First-principles data

Compound, Symmetry, Case, Theory, Remark, Result
MoWSiGe₃, Cm, -1% uniaxial strain along [100], HSE, -, calculated E_gap 0.0 eV
Heusler TaRu2Al, Fm-3m, -, SCAN, doubtful: so small a gap may close between the k-points, calculated E_gap 0.0 eV
indium sulfide In₃S₂, R3̄m, on the lattice of Sc3S2, r²SCAN, without LO-TO splitting, top zone-centre optical mode 219 cm⁻¹
ScMgNO, P4/mmm, at 12 GPa, r2SCANh, -, calculated E_gap 1.9 eV